| crystal | system | theory | remark | result |
|---|---|---|---|---|
| dissociation of MoF5(NCO)⁻ into MoF4(NCO) and F⁻ in the gas phase | - | ωB97M-V//ωB97X-D3(BJ) | not checked against measurements; a structure keeps a stray imaginary mode | 0 K dissociation energy 4.48 eV |
| aqueous-phase acidic hydrolysis of the silicon–nitrogen bond by H3O⁺ in silicon nitride modeled as the Si(NHSiH3)F2-NHSiH3 cluster | with 3 extra explicit water molecules and 1 M etchant, via an associative route | LC-ωPBE-D3(BJ)/SMD//B3LYP-D4 | this method missed its lab check; in ωB97M-V/SMD it lies below a neighboring minimum, so is no barrier from that side | Gibbs free energy of the second transition state (H transfer) relative to the separated reactants at 25 °C 17.4 kJ mol⁻¹ |